methanol on clean Pt(111), coverage 0.94 per nm², intact / rev-vdW-DF2 / length of the shortest adsorbate-to-surface O-Pt bond 2.32 angstrom